First-principles data

* Zr4In2BO (P-3m1, #164): r²SCAN electronic density of states at the Fermi level N(E_F) 0.536 states/eV per atom